Calculated properties

r2SCAN+rVV10 run on Cs2Al2O3(O2) (C2/m) finished: theoretical E_gap = 4.15 eV
r²SCAN run on CaCd2 (Imma) finished: theoretical E_gap = 0.00 eV
r²SCAN run on Cs2AuH (P4/mmm) finished: theoretical E_gap = 1.67 eV
r²SCAN run on Sr2AgAs2H (P3m1) finished: theoretical E_gap = 0.27 eV
HSE run on BaSiH6 (R-3m) finished: theoretical E_gap = 3.05 eV
HSE run on Rb2(N3)Br (I4/mcm) finished: theoretical E_gap = 5.11 eV
r²SCAN run on Be7SiN6 (P31m) finished: theoretical E_gap = 4.59 eV
HSE run on MgMnGe (P4/nmm) finished: theoretical E_gap = 0.00 eV